First-principles data

We ran DFT (r2SCAN) on a neutral H vacancy (VH) (4-fold site) in titanium niobium hydride TiNbH₄ [R-3m] (24-atom supercell, elemental reference states) (remark: doubtful: it includes the strain energy of another functional's geometry) and found that its E_form is 0.5 eV. We ran SCAN on a neutral Si-on-Ge antisite (site 1 of 3) in Ge3Si3N8 [Cc] (28-atom cell, from the pure elements) (remark: doubtful: it includes the strain energy of another functional's geometry) and found that its E_form is -2.4 eV. When a neutral Mo-on-W antisite in W2Mo [P-3m1] (27-atom cell, Mo-rich) is calculated with r2SCAN+SOC (remark: doubtful: it includes the strain energy of another functional's geometry), the E_form is 0.0 eV. When a neutral Si vacancy (VSi) (site 1 of 4) in Si₄GeC₃ [Cm] (32-atom supercell, elemental reference states) is calculated with PET-OMAD-S (machine-learned potential), the E_form is 0.5 eV. When a neutral S-on-Ni antisite (SNi) in nickel sulfide NiS [P-3m1] (Ni-rich limit, 36-atom supercell) is calculated with DFT (r2SCAN), the E_form is 4.2 eV. When a neutral S-on-Co antisite (SCo) in nickel cobalt sulfide NiCo₂S₄ [I4₁/amd] (28-atom supercell, elemental reference states) is calculated with DFT-PBEsol, the E_form is 2.4 eV. When a neutral Ga vacancy (VGa) (site 2 of 2) in indium gallium aluminum nitride In₄Ga₃AlN₈ [P-4] (32-atom supercell, elemental reference states) is calculated with RPBE (remark: doubtful: it includes the strain energy of another functional's geometry), the E_form is 6.6 eV. We ran DFT-PBEsol on a neutral Li interstitial defect (Liᵢ) in YSeH [P-6m2] (24-atom supercell, elemental reference states) and found that its E_form is 0.9 eV. We ran MACE-MPA-0 (machine-learned potential) on a neutral Ti vacancy (site 2 of 2) in TaTi3Se8 [P-3m1] (36-atom cell, from the pure elements) (remark: doubtful: it includes the strain energy of another functional's geometry) and found that its E_form is 5.3 eV. We ran DFT-PBEsol on a neutral Zn vacancy (VZn) (site 1 of 4) in ordered Mg₀.₅Zn₀.₅O [Cm] (32-atom supercell, elemental reference states) and found that its E_form is 6.0 eV. When a neutral Cu vacancy (8-fold site) in NiCu3Al4 [Pmmm] (32-atom cell, from the pure elements) is calculated with DFT-PBEsol, the E_form is 0.2 eV. We ran PET-OMat-S+D3(BJ) (machine-learned potential) on a neutral In vacancy (VIn) (site 1 of 3) in In₃GaTeSe₃ [P3m1] (32-atom supercell, elemental reference states) and found that its E_form is 2.2 eV. We ran DFT (LDA) on a neutral In vacancy (VIn) in indium aluminum sulfide InAlS₃ [P6₃/mmc] (30-atom supercell, elemental reference states) and found that its E_form is 5.0 eV. We ran DFT-PBEsol on a neutral O vacancy (VO) (site 3 of 4) in SnGe₂SiO₈ [P2] (24-atom supercell, elemental reference states) and found that its E_form is 3.6 eV. We ran DFT (LDA) on a neutral O vacancy (next to 2 Mg and 2 Pt) in Mg2PtO4 [Imma] (28-atom cell, from the pure elements) and found that its E_form is 3.8 eV. We ran PET-OMAD-S (machine-learned potential) on a neutral Ga-on-Sb antisite (GaSb) in CuAu-I-type GaSb₀.₅As₀.₅ (32-atom supercell, elemental reference states) and found that its E_form is 1.2 eV. When a neutral Sn vacancy (VSn) in titanium tin sulfide TiSn₃S₈ [R-3m] (24-atom supercell, elemental reference states) is calculated with SCAN (remark: doubtful: it includes the strain energy of another functional's geometry), the E_form is 2.2 eV. We ran SevenNet-l3i5+D3(BJ) (machine-learned potential) on a neutral O vacancy (VO) (site 1 of 5) in Ba₃Sr₂Ta₂Nb₂O₁₅ [P3m1] (24-atom supercell, elemental reference states) and found that its E_form is 5.5 eV. When a neutral S-on-Se antisite in a sheet of Ge2SSe (36-atom cell, from the pure elements) is calculated with DFT (LDA), the E_form is -0.4 eV. When a neutral Si vacancy (VSi) (next to 3 Co, 1 Ni and 6 Si) in cobalt nickel silicide Co₂NiSi₆ [P-3m1] (36-atom supercell, elemental reference states) is calculated with DFT-PBE, the E_form is 2.1 eV. When a neutral Pb vacancy (VPb) (site 2 of 3) in Pb₃Sn₂S₃Se₂ [Cm] (30-atom supercell, elemental reference states) is calculated with PET-OMat-S (machine-learned potential), the E_form is 1.2 eV. When a neutral native P interstitial (Pᵢ) in Al₂NP [R3m] (28-atom supercell, elemental reference states) is calculated with DFT-PBE, the E_form is 1.9 eV. We ran DFT-PBEsol on a neutral Ti vacancy in TiAl3O6 [R3] (40-atom cell, from the pure elements) and found that its E_form is 1.0 eV. When a neutral Ti vacancy (VTi) in TiNbCo₄ intermetallic [F-43m] (24-atom supercell, elemental reference states) is calculated with DFT-PBE, the E_form is 2.7 eV.